cubic GaAs, Au interstitial, charge +1, atom: Au with 3 Ga at 2.54 to 2.56 Å and 3 As at 2.55 Å, part of the defect
functional: HSE06 ΔSCF on r2SCAN geometries
remark: such values missed their lab check, which had only other elements; one k-point can split like atoms by about 0.3 eV; the frozen core may make Au's shifts too large
Au 4f BE shift referenced to the gold-on-gallium defect with charge -2: 2.47 eV